Calculated properties

formula	space group	method	electron mass in the lightest direction [mₑ]	electron mass in the heaviest direction [mₑ]	electrons' distance to the next band at their edge [eV]	electrons' least distance to the next band, among the states near their edge [eV]	distance from the electrons' edge to the other spin's [eV]	hole mass in the lightest direction [mₑ]
tetragonal ordered CdTe$_{0.5}$Se$_{0.5}$	P$\bar{4}$m2	r²SCAN+rVV10	0.10	0.10	2.24	2.16	0.00	0.55